r²SCAN gives V on Si's site with added H near the interface of nitrided SiO2 on the polar faces of 4H-SiC (3.1 Å into the 4H-SiC from interface 1, the Si face, (0001), of 4H-SiC against nitrided SiO2) (remark: one site in one model; not checked against measurements) a hydrogen binding energy (> 0 if bound) relative to the interstitial 4.9 Å within 4H-SiC, EF at the VBM of 4H-SiC of 1.07 eV, a H trapping energy relative to the H interstitial 4.9 Å into 4H-SiC (positive = bound), EF at the gap center of 4H-SiC of 1.38 eV and a hydrogen binding energy (> 0 if bound) relative to the interstitial 4.9 Å within 4H-SiC, EF at the CBM of 4H-SiC of 0.54 eV.